Computed values

MnIr3Al2 (P4/mmm), neutral V_{Mn} center, 24-site supercell, all Δμ = 0 relative to the elemental phases by DFT-LDA (remark: doubtful: it includes the strain energy of another functional's geometry) → energy of formation 2.24 eV
ScPd5Sb (P4/mmm), neutral Sc_{Pd} center (10-fold site), 28-site supercell, all Δμ = 0 relative to the elemental phases by AM05 (remark: doubtful: it includes the strain energy of another functional's geometry) → energy of formation 0.30 eV
IrIn5 (I4/mcm), neutral V_{Ir} center, supercell size: 24 atoms by DFT-LDA → density of states within about 0.4 eV of the Fermi energy 0.388 states/eV per atom
inverse spinel NiCo2O4 (Imma), neutral Co_{Ni} center, supercell size: 28 atoms by optPBE-vdW (remark: doubtful) → density of states within about 0.4 eV of the Fermi energy 0.478 states/eV per atom, spin polarisation near the Fermi level -58.76 %, total spin moment ms of the cell 8.998 Bohr magnetons, maximum atom-resolved spin moment 2.371 Bohr magnetons
Ba2Mn2AlIn5 (I4/mmm) by DFT (PBEsol) (remark: not the ground state) → magnetic moment 0.27 Bohr magnetons per atom
MgCd2Hg2Te5 (Imm2), (0 1 0) face, 9.2 Å thick film by r2SCAN meta-GGA → γ_surf 0.23 J/m^2
NbWAlC (P-3m1), Hg_{Al} center, 1 out of 8 by HSE06 hybrid DFT → energy of substitution 1.18 eV
MoReSe4 (Pmmn), two-dimensional crystal, number of layers: 1 by MS-PBEl → theoretical E_gap 0.00 eV
MnAsSe, (001) film, about 8 Å thick (on the ordered crystal's own axes) by HISS → magnetic moment 0.89 Bohr magnetons per atom
HfSe2 (R-3m), two-dimensional crystal, 2 ML by HSE12 → theoretical E_gap 1.44 eV; vs observed: bulk HfSe2 (CdI2 type, P-3m1): band gap 1.13 eV (indirect, optical absorption)
ZrS2 (R-3m), two-dimensional crystal, number of layers: 1 by vdW-DF3-opt1 → electron effective mass m* 0.47 mₑ
LaPt2Zn3 (P6/mmm), Ni_{Zn} center, 1 out of 18 by r2SCAN meta-GGA (remark: doubtful) → energy of substitution 0.34 eV
famatinite-type Cu3AsSe4, Bi_{Se} center, 1 out of 16 by DFT (PBEsol) → density of states within about 0.4 eV of the Fermi energy 0.400 states/eV per atom
CuSnSbSe3 (P2_1/m) by SCAN+rVV10 → electron effective mass m* 0.22 mₑ
La5CoAu2 (Pbam) by HSEsol → density of states within about 0.4 eV of the Fermi energy 0.830 states/eV per atom
MnSn4Te4Se (I4) by r2SCAN meta-GGA (remark: doubtful: the gap is so narrow that the bands may be inverted) → hole effective mass mh* harmonically averaged over directions 0.118 mₑ
In8As7Sb (P-4m2), neutral As_{In} center (next to 3 As and 1 Sb), 32-site supercell, all Δμ = 0 relative to the elemental phases by PET-OMAD-S+D3(BJ) (machine-learned potential) → energy of formation 1.44 eV
Ag3In (I4/mmm) by r2SCAN meta-GGA → a 4.196 Å, lattice parameter c 8.330 Å
ScZr7 (Immm), (0 1 0) face, 9.8 Å thick film by HISS → theoretical E_gap 0.00 eV
Ag4CdGe2S7 (Cc), Bi_{Ge} center (site 1 of 2), 1 out of 4 by HSE06 hybrid DFT → theoretical largest gap near EF 1.596 eV, theoretical occupied-unoccupied gap 0.000 eV
MgYPt2P2 (P6_3/mmc), Lu_{Y} center, 1 out of 6 by HSE06 hybrid DFT → density of states within about 0.4 eV of the Fermi energy 0.286 states/eV per atom
half-Heusler NbCoGe by r2SCAN+rVV10 (remark: doubtful) → hole effective mass mh* harmonically averaged over directions 1.172 mₑ
BaPbCl4 (P4/mmm) by DFT-LDA → theoretical largest gap near EF 2.973 eV, theoretical occupied-unoccupied gap 2.973 eV
MgScCu2 (P6_3/mmc), (10-10) face, 11.4 Å thick film by MS-B86bl (remark: doubtful: it includes the strain energy of another functional's geometry) → γ_surf 1.63 J/m^2
CsCl-type FeAl, Mo_{Fe} center, 1 out of 16 by MACE-MPA-0 (machine-learned potential) → energy of substitution 1.23 eV
LiLuRhSb (Imm2) by r2SCAN meta-GGA → bulk modulus K 110 GPa
KSr2RuO5 (Immm), (0 1 0) face, 6.1 Å thick film by HSE06 hybrid DFT (remark: not the ground state; doubtful: it includes the strain energy of another functional's geometry) → γ_surf 0.84 J/m^2
Li2SiO3 (Cmc21), (110) surface, 9.3 Å film by r2SCAN meta-GGA → EA 1.05 eV
Lu3TlC (Pm-3m), La substituting for Lu, 1 in 24 by r2SCAN+SOC → energy of substitution 1.06 eV
Cs3RbNa2As2 (P3m1), (11-20) face, 8.1 Å thick film by r2SCAN meta-GGA → EA 2.02 eV
LaSbP2 (Cm) by SevenNet-0 (machine-learned potential) → bulk modulus K 62 GPa
HfZrIr6 (P4/mmm), vanadium substituting for Zr, 1 out of 4 by HSE06 hybrid DFT (remark: doubtful: it includes the strain energy of another functional's geometry) → energy of substitution 1.33 eV